Computed values

- baddeleyite-type HfO₂, Y_{Hf}-Liᵢ associate, charge -1, spin 1/2, about C1 symmetry, nucleus: Li with 5 O at 1.84 to 2.12 Å and 2 Hf at 2.44 to 2.59 Å, part of the defect, 2.44 Å from the atom with the most spin: PBEsol on HSE06 geometries (remark: this charge is never the stable one) ⁷Li Fermi contact coupling A_iso -0.19 MHz, anisotropic ⁷Li hyperfine constant b (A∥ = a + 2b) 0.58 MHz, quadrupole coupling constant χ(⁷Li) -0.28 MHz, Voronoi atomic spin population ρ 0.009 electrons
- wurtzite GaN [P63mc], Li on Ga's site next to interstitial Li, charge +1, spin 1, about Cs symmetry, nucleus: Li with 3 N at 1.96 to 2.04 Å, 1 Li at 2.09 Å and 4 Ga at 2.43 to 2.63 Å, part of the defect, 1.96 Å from the atom with the most spin: PBEsol on HSE06 geometries ⁷Li Fermi contact coupling A_iso 1.53 MHz, anisotropic ⁷Li hyperfine constant b (A∥ = a + 2b) 1.24 MHz, quadrupole coupling constant χ(⁷Li) -0.24 MHz, Voronoi atomic spin population ρ 0.019 electrons
- AlN, C_{N}-Li_{Al} associate, charge -2, spin 1/2, about C3v symmetry, nucleus: Li with 3 N at 1.99 to 2.00 Å and 1 C at 2.21 Å, part of the defect, 2.21 Å from the atom with the most spin: HSE ⁷Li Fermi contact coupling A_iso 13.9 MHz, anisotropic ⁷Li hyperfine constant b (A∥ = a + 2b) 4.28 MHz, quadrupole coupling constant χ(⁷Li) -0.26 MHz, asymmetry parameter η 0.00, Voronoi atomic spin population ρ 0.078 electrons, l = 0 projected spin population in the atom's PAW sphere 0.002 electrons
- monoclinic Ga₂O₃, Li_{Ga}-Sn_{Ga} associate, charge 0, spin 1/2, on the Ga site with 6 O at a mean 2.00 Å and the Ga site with 6 O at a mean 2.00 Å, about C1 symmetry, nucleus: Li with 6 O at 1.97 to 2.16 Å, part of the defect, 2.15 Å from the atom with the most spin: HSE ⁷Li Fermi contact coupling A_iso -1.52 MHz, anisotropic ⁷Li hyperfine constant b (A∥ = a + 2b) 2.53 MHz, quadrupole coupling constant χ(⁷Li) -0.14 MHz, Voronoi atomic spin population ρ 0.000 electrons